{"formula": "amorphous phase of InGaZnO4 (270 K/ps quench)", "case": "O atom (bonded to 2 In and 1 Ga; 3.75 Å from the defect) at interstitial H (charge +1; as a hydroxyl; nearest metals Zn at 2.4 Å, Zn at 2.5 Å, Zn at 2.6 Å, Ga at 2.6 Å and In at 2.6 Å)", "xc": "HSE06 on r2SCAN geometries", "remark": "such values missed their lab check; a learned potential made the glass", "¹⁷O quadrupole coupling C_Q (eQV_zz/h) [MHz]": 3.35}